[r²SCAN] CuPt5Co4 [P4/mmm]: unit-cell edge length a = 2.692 Å, c = 18.45 Å
[BLYP] Au2Rh3IrLa4 [Cm] (remark: doubtful: it includes the strain energy of another functional's geometry): enthalpy of mixing ΔH_mix from the Cmmm end members La2Rh2Au and La2Ir2Au = -1.056 meV/atom
[HSE06] Sr2Pd2Ga [Fdd2] (remark: doubtful: it includes the strain energy of another functional's geometry): enthalpy of formation = -0.8 eV per atom
[r²SCAN] Ir3CoRh4Mn4Si4 [P-43m]: cell volume per atom = 13 Å3/atom